DFT results

Cs1 Rb1 Se1 Zn1 [F-43m], on the lattice of CsRbZnTe by HSE06 → theoretical minimum direct band gap 2.505 eV
Al1 C1 O1 Y1 [P6_3mc] by r²SCAN → theoretical minimum direct band gap 2.493 eV
In2 La1 O6 Sc1 [R-3], +1.6% uniaxial strain along [11-20] by PBEsol0 → theoretical minimum direct band gap 5.078 eV
NaAlGeO4 [I-4] by SCAN+rVV10 → theoretical minimum direct band gap 4.890 eV
PtO2 (platinum dioxide) [P-3m1], on the lattice of NiO2 by r2SCAN+D3(BJ) → theoretical minimum direct band gap 1.966 eV
Cd1 Cs1 Cu1 Se2 [Cmme], on the lattice of CsMgCuSe2 by r²SCAN → theoretical minimum direct band gap 2.236 eV
Al3AsSb2 [I-4m2], -3.6% biaxial strain in the (001) plane, other dimensions held by HSE06 → theoretical minimum direct band gap 1.640 eV
NaLiBe2Sb2 [P-3m1], +3.6% uniaxial strain along [11-20], other dimensions held by GW (G₀W₀@HSE06) → theoretical minimum direct band gap 1.987 eV
CsPbIrH6 [P3m1] by r²SCAN → theoretical minimum direct band gap 2.530 eV
ordered LiCl0.75Br0.25 [Pm-3m] by DSH+SOC → theoretical minimum direct band gap 8.919 eV
Al6 B1 In1 N8 [P3m1] by evGW0@r2SCAN → theoretical minimum direct band gap 2.538 eV
Hf1 Pt1 Si1 [F-43m], +2% uniaxial strain along [001], other dimensions held by PBE0 → theoretical minimum direct band gap 3.604 eV